Calculated properties

r2SCAN gives ZrSnO₃ (R-3, No. 148) a shear modulus of 20 GPa and a Young's modulus of 48 GPa.
r2SCAN gives InAlSeS2 (Cc) a volume of 24.8 Å³ per atom.
r2SCAN+rVV10 gives Ca₂Ge₃O₈ (C2/m, No. 12) a density of 4.72 g/cm³, an energy above competing phases of 22 meV/atom and a cohesive energy of 5.46 eV/atom.
r2SCAN gives Mg3Fe3(PO4)4 (P1) a volume of 12.4 Å³ per atom.